First-principles data

* gaseous As4, name: tetraarsenic: G0W0@ωB97X-D3(BJ)//ωB97X-D3(BJ) (remark: not checked against measurements) binding energy of occupied level 5 (counted from the highest, with levels of like energy grouped) 23.2 eV